formula; symmetry; system; functional; no. of unpaired e⁻ (charge +1); no. of unpaired e⁻ (charge 0); no. of unpaired e⁻ (charge -1)
LiSi2N3; Cmc21; C-for-N substitution, 8b (0.2, 0.36, 0.13); r²SCAN with HSE06 band edges; 0.00; 1; 0.00